Simulation summary

- amorphous Ti29.3Si4O66.7: r²SCAN (remark: a learned potential made the glass) low-frequency dielectric constant 27.0
- amorphous Mg15.4B12.6Si12.6O59.4: r²SCAN (remark: a learned potential made the glass) low-frequency dielectric constant 6.05